Computed values

* TbRh2B2C in I4/mmm, (112) surface, ending in B over TbRh2C: DFT (r2SCAN) E_surf 1.72 J m-2
* RbScCr2O8 in P-3m1, (0001) surface, ending in half a plane of Rb over O: DFT (r2SCAN) E_surf 0.24 J m-2
* SrMnF6 in R-3m, (01-12) surface, ending in F over 2 F: r²SCAN+U E_surf 0.54 J m-2
* Sr2SnGe in No. 11, (10-1)-oriented surface, top layer 2 Sr, then SnGe: DFT (r2SCAN) E_surf 0.41 J m-2
* YPdSn in No. 189, (10-10)-oriented surface, top layer half a layer of YPdSn, then Sn: DFT (r2SCAN) E_surf 1.27 J m-2
* Li3TaO4 in P2/c, (001) surface, ending in Li3TaO4 over Li3TaO4: DFT (r2SCAN) E_surf 0.97 J m-2
* Ho3PON4 in No. 140, (101)-oriented surface, top layer half a layer of ON2, then Ho, N, HoP, N, Ho, ON2 and Ho: DFT (r2SCAN) E_surf 1.63 J m-2
* NP-LaPtSn, (100)-oriented surface, top layer La, then Sn: DFT (r2SCAN) E_surf 1.05 J m-2